DFT results

Task: estimate the HISS result for a C-on-O substitution in baddeleyite-type HfO2 (O site with 4 Hf ligands, mean bond length 2.20 Å, net spin moment 1 μB when the charge is -1 and 0 μB when it is -2) (remark: one charge is never the lowest (negative U); such values missed their lab check).
Answer: photon energy of vertical emission on electron capture at charge -1, if radiative 1.85 eV and E_abs for electron photoemission to the conduction band from q = -2 (vertical) 3.93 eV

Q: What does DD-r2SCAN give for a Hf interstitial in Si-I (overall spin moment 3 μB when the defect charge is +1, 2 μB when it is 0) (remark: the spin is unsure; such values missed their lab check)?
A: The photon energy of vertical emission on electron capture at charge +1, if radiative is 0.25 eV, the E_abs for electron photoemission to the conduction band from q = 0 (vertical) is 0.36 eV, the Eem for hole capture at q = 0 (vertical, if radiative) is 0.79 eV and the vertical photoionization energy for hole emission from charge state +1 is 0.90 eV.